With HISS, we obtain for ZrTaV10 (C2/m) an electronic density of states near the Fermi level (within about 0.4 eV) of 1.096 states/eV per atom.

Calculations on YBO2Se (Cmc2_1) with DFT-PBEsol yield a Hill-averaged shear modulus G_H of 18.27 GPa, a polycrystalline Young's modulus (Hill) of 49.41 GPa, a Poisson's ratio from the Hill-averaged bulk and shear moduli of 0.352, a longitudinal sound velocity v_l (polycrystalline) of 4.677 km/s, a polycrystalline shear wave velocity of 2.233 km/s and an elastic Debye temperature θ_D of 279.7 K.

With G0W0+BSE, we obtain for KAsF4 (C2) (+0.75% biaxial strain in the (001) plane) a binding energy E_b of the lowest-energy direct exciton of 2.253 eV, a spectral position of the lowest-energy bright exciton of 6.304 eV and a n(589 nm) with excitonic effects of 1.503.

Calculations on HfTa4NbC6 (P3m1) with DFT (r2SCAN) yield a phonon-limited in-plane resistivity ρ_ab at 300 K of 26.49 micro-ohm cm, a phonon resistivity ρ_ph parallel to c at T = 300 K of 33.78 micro-ohm cm, a λ of 0.829 and an electronic mean free path ℓ at 300 K of 3.759 nm.